With DFT-PBEsol, we obtain for Ni7Fe5 in C2/m, No. 12 a spin polarisation near the Fermi level of -48.72 % and a maximum site-projected spin moment of 2.662 μ_B.

With DFT (LDA), we obtain for PdPtCo2 in P4/nmm, No. 129 a calculated band gap of 0.00 eV.

With hybrid DFT (HSE06), we obtain for zincblende magnesium telluride (under an applied pressure of 1.5 GPa) a calculated minimum vertical band gap of 3.437 eV and a direction-averaged hole mass mh (harmonic mean) of 0.425 m0. Experimentally, MgTe (zincblende, F-43m) at ambient pressure has a band gap of 3.4 eV (direct, low temperature).

With PET-MAD-S 1.6 (machine-learned potential), we obtain for GaNbTiHf in P4mm, No. 99 a formation enthalpy of -0.25 eV/atom.

With MACE-MPA-0 (machine-learned potential), we obtain for CuAu-type In0.5Ga0.5P a V/N of 23.8 Å³ per atom.

Calculations on Ti3TaC2N2 in R-3m with DFT-PBEsol yield a length of lattice vector a of 3.040 Å, a c-axis lattice parameter of 29.69 Å, a calculated density of 7.894 g cm⁻³, an average nearest-neighbour interatomic distance of 2.136 Å, a shortest Ta nearest-neighbour distance of 2.190 Å and a longest Ta bond length in the first coordination shell of 2.190 Å.

With DFT (r2SCAN), we obtain for SrCaCd4Al4N8 in P1 an electron band mass of 0.25 m0.

Calculations on Bi2CdSn2 in I4/mmm, No. 139 with DFT-PBEsol yield a formation enthalpy of 0.14 eV/atom.

Calculations on BaZn2 in Imma with r²SCAN+rVV10 yield a V/N of 25.0 Å³ per atom.

Calculations on MoV3Nb2 in R-3m, No. 166 with HISS yield a V/N of 15.2 Å³ per atom.

Calculations on Sr5CaHg4 in P4/mmm with vdW-DF-cx yield a DOS within ~0.2 eV of EF of 0.657 states/eV per atom.

With HISS, we obtain for carbon bisulfide (CS2) in P4_2/mnm, No. 136 a calculated minimum vertical band gap of 4.153 eV.